DFT results

Q: What does PBE0-D3(BJ) give for gaseous HfCl3(NHMe)?
A: The molecular dipole moment is 3.00 D, the E(HOMO) is -7.72 eV, the calculated ε_LUMO − ε_HOMO is 6.17 eV, the vibrational zero-point energy is 149.6 kJ/mol, the standard molar entropy at 298 K is 427 J/(mol K) and the harmonic IR peak position of the most intense band is 494 1/cm.

Q: What does PBE0-D3(BJ) give for gaseous AlMe2(SMe)?
A: The molecular dipole moment is 1.70 D, the E(HOMO) is -6.86 eV, the calculated ε_LUMO − ε_HOMO is 6.35 eV, the vibrational zero-point energy is 289.2 kJ/mol, the standard molar entropy at 298 K is 412 J/(mol K) and the harmonic IR peak position of the most intense band is 742 1/cm.

Q: What does ωB97X-D3(BJ) give for gaseous MoO2BrI?
A: The μ is 1.55 D.

Task: estimate the scalar-relativistic r²SCAN result for a neutral C atom interacting with a neutral Ar atom in vacuum (lowest state identified, negative values mean the argon end is negative).
Answer: electric dipole moment μ(r = 0.35 Å) -4.70 D, electric dipole moment μ(r = 0.4 Å) -4.60 D, electric dipole moment μ(r = 0.45 Å) -4.52 D, electric dipole moment μ(r = 0.5 Å) -4.44 D, electric dipole moment μ(r = 0.6 Å) -2.03 D and electric dipole moment μ(r = 0.7 Å) 1.55 D

Q: What does scalar-relativistic r²SCAN give for a neutral Zn atom interacting with a neutral Ru atom in vacuum (lowest state identified, negative values mean the ruthenium end is negative)?
A: The electric dipole moment μ(r = 0.3 Å) is -1.72 D, the electric dipole moment μ(r = 0.35 Å) is -0.92 D, the electric dipole moment μ(r = 0.4 Å) is 0.66 D, the electric dipole moment μ(r = 0.45 Å) is 0.58 D, the electric dipole moment μ(r = 0.5 Å) is 7.46 D and the electric dipole moment μ(r = 0.6 Å) is 4.39 D.

Q: What does rev-vdW-DF2 give for gaseous Nd(C12H22NO2)3 (C12H22NO2 has SMILES CCC(C=C([O-])C(C)(C)C)=NCCOC) (from the crystal with space group P-1, 2 formula units per primitive cell)?
A: The μ is 2.22 D, the ⟨Nd–O⟩ is 2.493 angstrom and the ⟨Nd–N⟩ is 2.582 angstrom.

Q: What does PBE0-D3(BJ) give for gaseous GeCl2(NH3)?
A: The molecular dipole moment is 5.50 D, the E(HOMO) is -7.18 eV, the calculated ε_LUMO − ε_HOMO is 6.04 eV, the vibrational zero-point energy is 107.6 kJ/mol, the standard molar entropy at 298 K is 355 J/(mol K) and the harmonic IR peak position of the most intense band is 1206 1/cm.

Task: estimate the ωB97X-D3(BJ) result for gaseous Rh(Me-amd)(CO) (Me-amd: N,N'-dimethylacetamidinate).
Answer: μ 3.71 D

Task: estimate the ωB97M-V without VV10//ωB97X-D3(BJ) result for gaseous RuOCl2 (name: dichlorooxoruthenium) (remark: a ground state's spin is unsure).
Answer: dipole moment μ 1.13 D

Q: What does PBE0-D3(BJ) give for gaseous InMe2(vinyl)?
A: The molecular dipole moment is 0.18 D, the E(HOMO) is -7.09 eV, the calculated ε_LUMO − ε_HOMO is 5.88 eV, the vibrational zero-point energy is 293.2 kJ/mol, the standard molar entropy at 298 K is 404 J/(mol K) and the harmonic IR peak position of the most intense band is 737 1/cm.

Q: What does rev-vdW-DF2 give for gaseous Al2(C6H9F3NO)2(Me)4 (C6H9F3NO has SMILES CC(C)(C)N=C([O-])C(F)(F)F) (from the crystal with space group P21/c, 2 formula units per primitive cell, an ordered model of a disordered crystal)?
A: The μ is 1.12 D, the ⟨Al–N⟩ is 2.192 angstrom, the ⟨Al–O⟩ is 2.011 angstrom and the ⟨Al–C⟩ is 1.967 angstrom.

Q: What does ωB97M-V without VV10//ωB97X-D3(BJ) give for gaseous RuCl2 (name: ruthenium dichloride)?
A: The dipole moment μ is 0.00 D.